First-principles data

Ir-Rh compound IrRh7 (Fm-3m) by r2SCAN -> lattice parameter a 7.610 Å
HgCd3S3Te (Pmm2), Br substitutional on S (Br_S) (site 2 of 3), substituted fraction x = 1/12 by r2SCAN -> lattice parameter a 4.357 Å, b lattice parameter 4.344 Å, cell length c 12.06 Å, mean dopant–neighbour distance over the 4 closest atoms 3.024 Å, relative change in mean atomic volume 2.880 %
Zr3W3Al2C4 (zirconium tungsten aluminum carbide) (P3m1) by r2SCAN -> lattice parameter a 3.147 Å, cell length c 19.18 Å
Ti-Co-Ni-Al compound TiCoNi2Al2, (010)-oriented film, roughly 12 angstroms thick, using the ordered phase's crystallographic axes by PBEsol -> lattice parameter a 2.865 Å, b lattice parameter 4.068 Å, ⟨dNN⟩ 2.457 Å, thickness between the outermost atoms 10.36 Å
CaBiO3 (calcium bismuth oxide) (R3), Na substitutional on Ca (Na_Ca) (site 2 of 2), with 12.5% sodium by r2SCAN -> lattice parameter a 5.864 Å, cell length c 14.86 Å, mean dopant–neighbour distance over the 6 closest atoms 2.382 Å, relative change in mean atomic volume -0.418 %
hexagonal lithium cadmium borate, Sb substitutional on Cd (Sb_Cd), substituted fraction x = 1/6 by r2SCAN -> lattice parameter a 8.356 Å, cell length c 3.299 Å, relative change in mean atomic volume 2.401 %
Mg-La compound Mg4La3 (I4/mmm) by r2SCAN -> lattice parameter a 3.479 Å, cell length c 33.86 Å, calculated density 4.163 g/cm^3, ⟨dNN⟩ 3.275 Å, shortest nearest-neighbor distance 3.122 Å
FePt2Ni (P4/mmm), Co substituting for Fe, 1 in 8 by r2SCAN -> lattice parameter a 3.860 Å, cell length c 3.624 Å, mean dopant–neighbour distance over the 12 closest atoms 2.681 Å, relative change in mean atomic volume -0.228 %